Ti3C2Sb (P63/mmc); DFT (r2SCAN); states at Fermi level with spin-orbit coupling 0.40 per eV per atom
Ba2RhSb (Amm2); r²SCAN+rVV10; absorption of a small sphere in water (400 to 700 nm) 20 μm²/μm³; absorption of a small sphere in water (700 to 1350 nm) 3.4 μm²/μm³
C6H4Cl2CoN2 (Pnma); r²SCAN+rVV10; energy above hull 253 meV/atom; cohesive energy 4.99 eV/atom; density 1.93 g/cm³
Ac3MnRe2N8 (P-3m1); DFT (r2SCAN); quadrupole coupling size (Re) 945 MHz; highest NQR line (Re) 283 MHz
Hg-1212 (P4/mmm); r²SCAN+U; quadrupole coupling size (Ca) 1.10 MHz; highest NQR line (Ca) 0.236 MHz; field gradient Vzz (Cu) -3.96 ×10²¹ V/m²; field gradient's asymmetry (Cu) 0.00; quadrupole coupling size (Cu) 21.1 MHz; highest NQR line (Cu) 10.5 MHz
Na3Ag3NiF8 (R-3m); hybrid DFT (HSE06); computed band gap 3.7 eV
Cs2MgVCl6 (P-3m1); hybrid DFT (HSE06); computed band gap 4.6 eV
BaPtSi2 (Pmmn); DFT (r2SCAN); nearest neighbours (Pt–Si) 2.47 Å; nearest neighbours (Ba–Si) 3.32 Å
Zr3TiSn (P21/c); DFT (r2SCAN); states at the Fermi level per eV per atom of its element (Zr 4d) 0.82; states at the Fermi level per eV per atom of its element (Ti 3d) 1.02; states at the Fermi level per eV per atom of its element (Sn 5s) 0.016; states at the Fermi level per eV per atom of its element (Sn 5p) 0.22
In3Ga2Sn4 (C2/c); DFT (r2SCAN); electrons per atom (filled shells, In 5s) 1.3; band centre from the Fermi level (filled shells, In 5s) -4.88 eV; electrons per atom (filled shells, In 5p) 1.7; band centre from the Fermi level (filled shells, In 5p) -3.40 eV; electrons per atom (filled shells, Ga 4s) 1.2; band centre from the Fermi level (filled shells, Ga 4s) -5.90 eV
GaCrS3 (Pnma); DFT (r2SCAN); volume 21 Å³/atom
Ca3(SeO3)2I2 (C2/c); DFT (r2SCAN); energy above hull 0.0 meV/atom; cohesive energy 4.39 eV/atom; density 4.17 g/cm³; formation energy with spin-orbit coupling -2.009 eV/atom
YTiPt6 (P4/mmm); DFT (r2SCAN); states at Fermi level with spin-orbit coupling 0.46 per eV per atom; cohesive energy with spin-orbit coupling 5.92 eV/atom
C4H16I4N2O2Pb (P21/c); r²SCAN+rVV10; hole density of states mass 0.45 m_e; effective density of valence states at 300 K 7.6e+18 per cm³; distance to the next valence band 0.32 eV
Mg2RhAg (P4/mmm); DFT (r2SCAN); computed band gap 0.0 eV
Rb3Ca2H7 (I4/mmm); DFT (r2SCAN); bulk modulus 21 GPa
CdCl2-type nickel iodide; r²SCAN+U+rVV10; distance to the next valence band of its spin 0.00 eV
C18H10BrFNNiS10 (P1); r²SCAN+rVV10; distance to the next valence band of its spin 0.44 eV
La3Co7C2 (R-3m); DFT (r2SCAN); states at the Fermi level per eV per atom of its element (La 5d) 0.29; states at the Fermi level per eV per atom of its element (La 4f) 0.039; states at the Fermi level per eV per atom of its element (Co 3d) 0.36; states at the Fermi level per eV per atom of its element (C 2p) 0.068
Pd8GaSn2 (Immm); DFT (r2SCAN); colour CIELAB (L*) 80; colour CIELAB (a*) 1; colour CIELAB (b*) 6; colour CIELAB (C*) 6
SrCdSbH (P3m1); DFT (r2SCAN); distance to the next valence band 0.00 eV
Cs2RbMn2Cl7 (I4/mmm); hybrid DFT (HSE06); computed band gap 5.5 eV
TiFe4Al8 (I4/mmm); DFT (r2SCAN); bulk modulus 126 GPa
MoRh2Cu (I4/mmm); DFT (r2SCAN); unscreened plasma energy of free electrons 5.32 eV; least unscreened plasma energy over polarisations 5.09 eV; lowest plasmon 11.12 eV; sunlight absorbed by an opaque piece 36 %; daylight through a 10 nm film 11 %; width of hyperbolic range 0.00 eV
La3Al (Pmmn); DFT (r2SCAN); field gradient Vzz (Al) 0.89 ×10²¹ V/m²; field gradient's asymmetry (Al) 0.90; quadrupole coupling size (Al) 3.14 MHz; highest NQR line (Al) 0.844 MHz
TaVRh2 (P4/mmm); DFT (r2SCAN); interband ε2 (0.5 eV) 74; interband ε2 (0.75 eV) 44; interband ε2 (1 eV) 35; interband ε2 (1.25 eV) 37; interband ε2 (1.5 eV) 34; interband ε2 (2 eV) 27
scheelite gadolinium vanadate; r²SCAN shifted to the HSE06 gap; onset of direct absorption at 1 per μm 4.61 eV; computed onset above band gap 0.15 eV; onset of direct absorption at 10 per μm 4.83 eV; direct absorption at 589 nm 0.00 per μm; efficiency of an ideal solar cell 0.5 μm thick by direct absorption 0.0 %
KBaPdH3 (P63/mmc); DFT (r2SCAN); energy above hull 50 meV/atom; cohesive energy 2.78 eV/atom; density 4.27 g/cm³
Ag4P3Se4 (P-1); DFT (r2SCAN); elastic constant (C44) 18.4 GPa; elastic constant (C55) 14.0 GPa; elastic constant (C66) 10.0 GPa; elastic constant (C14) 1.5 GPa; elastic constant (C15) -2.8 GPa; elastic constant (C16) 0.0 GPa
Ba6RhPt (R-3); DFT (r2SCAN); electrons per atom (filled shells, Ba 5p) 6.0; band centre from the Fermi level (filled shells, Ba 5p) -14.25 eV; electrons per atom (filled shells, Rh 4d) 9.1; band centre from the Fermi level (filled shells, Rh 4d) -1.76 eV; electrons per atom (filled shells, Pt 5d) 9.5; band centre from the Fermi level (filled shells, Pt 5d) -2.91 eV
Sr2Au4Sn3Bi (P-4m2); DFT (r2SCAN); permittivity at 633 nm (ε1) -5.0; permittivity at 633 nm (ε2) 15
Rb5Ce2F12 (C2/m); hybrid DFT (HSE06); computed least direct gap 0.24 eV